- Hf8C3N3 (C2/m, #12), biaxially strained by -1% in the (001) plane: optB88-vdW density of states within about 0.4 eV of the Fermi energy 0.441 states/eV per atom
- NiPdIn2 intermetallic (C2/m, #12): r2SCAN density of states within about 0.4 eV of the Fermi energy 0.425 states/eV per atom
- pyrite iridium disulfide: PW91 density of states within about 0.4 eV of the Fermi energy 0.694 states/eV per atom
- Hf2TiWO8 (hafnium titanium tungsten oxide) (Pmmm, #47), under uniaxial strain of +2.4% in the [100] direction: PBEsol density of states within about 0.4 eV of the Fermi energy 0.394 states/eV per atom, spin polarisation near the Fermi level 28.24 %, stress along the uniaxial loading direction (positive for tension) 7.555 GPa
- Sn3Si3CGe5 (P3m1): optB88-vdW density of states within about 0.4 eV of the Fermi energy 0.106 states/eV per atom
- Mo2Ti2S7Se (P3m1, #156): r2SCAN+rVV10 density of states within about 0.4 eV of the Fermi energy 0.191 states/eV per atom
- ScNbC2 (scandium niobium carbide) (Pmma, #51), in the ScNbB2 lattice: r2SCAN density of states within about 0.4 eV of the Fermi energy 0.135 states/eV per atom
- WTiRu2O8 (P2/m): PBE density of states within about 0.4 eV of the Fermi energy 0.543 states/eV per atom
- W3Mo5N8 (tungsten molybdenum nitride) (Cm, #8), biaxially strained by -1% in the (001) plane: r2SCAN density of states within about 0.4 eV of the Fermi energy 0.362 states/eV per atom, strain-induced change in total energy 3.898 meV/atom, mean in-plane normal stress in the tension-positive convention -6.125 GPa
- Nd2Ir2O7 (Fd-3m), +4.5% biaxial strain in the (001) plane: PBE (remark: doubtful: the average over energy may be far from the value at the Fermi level itself, and can even change the other way) density of states within about 0.4 eV of the Fermi energy 0.931 states/eV per atom, spin polarisation near the Fermi level 51.47 %
- Pt10In2CSe (Pmmm, #47): optB88-vdW density of states within about 0.4 eV of the Fermi energy 0.407 states/eV per atom
- Hf5Se7Te3 (P3m1, #156), shear strain of +2.25% between the [11-20] and [0001] directions: PBE+D3(BJ) density of states within about 0.4 eV of the Fermi energy 0.189 states/eV per atom, strain-induced change in total energy 0.628 meV/atom, σ_shear 0.346 GPa